First-principles data

Formula; Symmetry; System; Method; Cleavage energy E_cl [J/m^2]
Sc2SeTe2; R-3m; sheet, 2 layers; PBE+D3(BJ); 0.50
2H-S2V; P6_3/mmc, #194; sheet, 4 monolayers; PBE+D3(BJ); 0.58
BiSb5Te9; Cm, #8; sheet, 2 monolayers; PET-OMat-S+D3(BJ) (machine-learned potential); 0.38
SSeSn; C2/m, #12; sheet, number of layers: 1; PET-MAD-S 1.6+D3(BJ) (machine-learned potential); 0.29
HfTe2; P-3m1, #164; sheet, number of layers: 1; DFT (LDA); 0.30
SSb2SeTe; R3m, #160; sheet, 3 monolayers; r2SCAN+D3(BJ); 0.35
SeTeW; P-3m1, #164; sheet, 2 monolayers; PET-OMat-S+D3(BJ) (machine-learned potential); 0.60
HfSeTe; P3m1, #156; sheet, number of layers: 1; PBE+D3(BJ); 0.46
W2MoS6; Cm; sheet, 2 layers; PBE+D3(BJ); 0.56
WTe2; Pmn21; sheet, 3 layers; PBE+D3(BJ); 0.60
C; Fmmm, #69; sheet, 2 monolayers; r2SCAN+rVV10; 0.40
CrGeTe3; R-3, #148; sheet, 2 monolayers; PBE+D3(BJ); 0.45